amorphous HfO2 with 6.7 OH per nm², thiophene adsorbed, 1.19 nm² cell / r²SCAN+rVV10 (remark: one patch of a glass that a learned potential made) / change in the cell's dipole moment on adsorption (positive if its positive end points outward) 0.01 e Å / zero-point correction to the adsorption energy 0.02 eV / harmonic entropy of adsorption (250 °C, 1 bar) -148 J/(mol K)
single Ru adatom on W(110) with Au in a quarter of its top layer / PBEsol (remark: the same calculation in r2SCAN+rVV10 missed its lab check on metal adatoms; the adatom is metastable, as it's lower once it enters or rearranges the surface; the added element's arrangement is assumed) / adsorption energy from the free atom (negative if bound) -7.495 eV
NO adsorbed on Si-terminated TiSi2(111) (Strukturbericht C54) / r²SCAN+rVV10//rev-vdW-DF2 (remark: the same calculation in rev-vdW-DF2 missed its lab check on binding energies) / harmonic free energy of adsorption at 10 Pa (200 °C) -1.30 eV / harmonic free energy of adsorption at 10 Pa (300 °C) -1.03 eV / harmonic free energy of adsorption at 10 Pa (400 °C) -0.77 eV
OH⁻ attack on a SiH(GeH3)2-GeH3 cluster representing SiGe with Si–Ge bond rupture in aqueous medium, extra explicit waters: 3, etchant: 1 M, mechanism: associative / r²SCAN-D4/SMD//B3LYP-D4 (remark: this method missed its lab check; ωB97M-V's barriers for Ge and SiGe are far above those from measured etch rates) / Gibbs energy barrier at 25 °C (largest rise from the reactants or any minimum reached first) 55.2 kJ/mol / log10 of the Eyring rate per bond in s⁻¹ (25 °C, 1 mol/L of etchant) 3.1
Cu in Fm-3m, pure shear stress on the (111) plane in the [-1-12] direction / r2SCAN (remark: past the first instability in r2SCAN) / stiffness of the softest long-wavelength acoustic wave (at 14% shear strain) -3.7 GPa / stiffness of the softest long-wavelength acoustic wave (at 24.5% shear strain) -20.8 GPa
Zn(C2H5)(acac)(ads) → Zn(C2H5)(ads) + acac(ads) on Ni(111), acac: acetylacetonate / RPBE//rev-vdW-DF2 (remark: no saddle was found on the path; the reactant is unbound in this method, so this means little) / energy of the proposed path's top above the adsorbed reactant 0.02 eV
a-InGaZnO4 (6.9 OH/nm²), reaction MoO2Cl2 → MoO2Cl* + Cl* at a full inhibitor layer of (dimethylamino)trimethylsilane (bound by SiMe3(NMe2) + H* → SiC3H9* + C2H7N; 3.4 per nm²), less one molecule per cell,, A = 1.16 nm² per cell / r²SCAN+rVV10 (remark: not checked against measurements; one patch of a glass that a learned potential made; the slab has a lower form) / reaction energy (from the separated reactants to the adsorbed products) -1.92 eV
diamond cubic Si in Fd-3m, pair made of a single vacancy and interstitial H, spin-polarized, total moment 0 μB at charge state +1 and 1 μB at charge state 0 / HISS (remark: such values missed their lab check) / vertical emission energy if radiative (electron capture at charge +1) 1.07 eV / vertical photoionization energy (electron release from charge 0) 1.31 eV / vertical emission energy if radiative (hole capture at charge 0) 0.11 eV / vertical photoionization energy (hole release from charge +1) 0.36 eV